Computed values

* phosphorene/MoSi$_2$N$_4$ heterobilayer: HSE06 with r2SCAN's spin-orbit shift calculated E$_g$(MoSi$_2$N$_4$) 2.40 eV, calculated E$_g$(phosphorene) 1.55 eV
* AlGaN$_2$ (010) [wurtzite (10-10)]/AlN (10$\bar{1}$0) junction: r2SCAN+rVV10 with HSE06 band edges barrier height for holes going from AlGaN$_2$ to AlN 0.377 eV, barrier height for electrons going from AlN to AlGaN$_2$ -0.879 eV
* Ba$_2$ZrO$_4$ (001)/InAs (110) junction: r2SCAN+rVV10 with HSE06 band edges barrier height for holes going from Ba$_2$ZrO$_4$ to InAs -2.14 eV, barrier height for electrons going from InAs to Ba$_2$ZrO$_4$ 2.18 eV
* TaIr$_3$ (111)/CoSi$_2$ (111) junction, fit 2: r2SCAN+rVV10 ideal work of separation 4.38 J m-2, shortest nearest-neighbor distance across the interface 2.32 Å, junction contact potential 0.0284 eV
* BaZrO$_3$ (100)/InGaP$_2$ (100) [zincblende (110)] junction: r2SCAN+rVV10 ideal work of separation 0.758 J m-2, shortest nearest-neighbor distance across the interface 2.20 Å, interface dipole (ID) -1.28 eV
* NbReTe$_4$ (2L): r2SCAN+rVV10 (remark: this method failed a lab check: work of separation) W$_{sep}$ 0.341 J m-2
* Pd(001) on ZrO2(101) (tetragonal zirconia structure): r2SCAN+rVV10 metal–substrate distance 1.73 Å
* HoAs (100)/MgF$_2$ (100) junction: r2SCAN+rVV10 shortest nearest-neighbor distance across the interface 2.21 Å, interface dipole (ID) -0.664 eV
* PtIn$_2$ (110)/Ti$_2$C (110) junction: r2SCAN+rVV10 ideal work of separation 3.79 J m-2, shortest nearest-neighbor distance across the interface 2.62 Å, junction contact potential 0.933 eV
* P6322 Ni3N(0001) on I4/mmm Sr2TiO4(001): r2SCAN+rVV10 shortest nearest-neighbor distance across the interface 1.96 Å, interface dipole (ID) 3.56 eV
* CuAl (001)/Pd$_5$B$_2$ (11$\bar{1}$) junction: r2SCAN+rVV10 ideal work of separation 3.51 J m-2, shortest nearest-neighbor distance across the interface 2.09 Å, junction contact potential -0.412 eV
* RuY on a ZrO$_2$ substrate: r2SCAN with HSE06 band edges (remark: a learned potential made the glass; doubtful) barrier height Φ$_{Bp}$ 4.36 eV